Li2H6SeSO10 (P1), -0.8% biaxial strain parallel to (010) by MACE-MPA-0 (machine-learned potential) => volume 10.7 Å³ per atom
NaCl-type AgCl by HSE => calculated band gap 2.25 eV [experiment: band gap = 3.2 eV (rock-salt, 300 K, indirect)]
GeTe (P63/mmc) by r²SCAN+rVV10 => density of states at the Fermi level 0.136 states/eV per atom
TaNbS2Se2, sheet, +0.8% biaxial strain in its plane by LDA => mean distance to the nearest neighbour 2.490 Å, height between the outermost atoms 3.379 Å, shortest distance from Se to its first shell of neighbours 2.575 Å, longest distance from Se to its first shell of neighbours 2.583 Å
PbCu2SiSe4 (I-4) by GGA-PBE (remark: doubtful) => mean electron mass 0.41 electron masses
CdAg (Pm-3m), on the lattice of MgAg by r²SCAN+rVV10 => density of states within about 0.2 eV of the Fermi level 0.235 states/eV per atom, mean Fermi velocity 15.32 10⁵ m/s, shear modulus (Hill average) 26.62 GPa, Young's modulus (Hill average) 74.28 GPa, elastic constant C11 124.0 GPa, elastic constant C12 114.8 GPa
B1 ScSb by LDA => density of states within about 0.2 eV of the Fermi level 0.185 states/eV per atom, mean Fermi velocity 6.771 10⁵ m/s
YScN2 (P4/mmm), lattice fixed to that of ScInN2 by GGA-PBE (remark: doubtful) => shear modulus (Hill average) 155.9 GPa, Young's modulus (Hill average) 381.7 GPa, elastic constant C11 445.5 GPa, elastic constant C12 157.2 GPa, elastic constant C13 109.0 GPa, elastic constant C33 437.8 GPa
zincblende BP (F-43m), +0.8% biaxial strain parallel to (001) by GGA-PBE => energy relative to the unstrained cell 1.689 meV/atom, mean in-plane stress, positive in tension 2.966 GPa
CoW7 (Cmmm) by GGA-PBE => density of states within about 0.2 eV of the Fermi level 0.684 states/eV per atom, spin polarisation near the Fermi level -14.45 %, largest spin moment on one atom 1.400 μB
InAlPBi (Pmm2) by r²SCAN => energy of formation -0.18 eV per atom
MnCoCuO4 (Cmcm) by PBE+U => lattice constant a 5.610 Å, lattice constant b 8.657 Å, lattice constant c 6.251 Å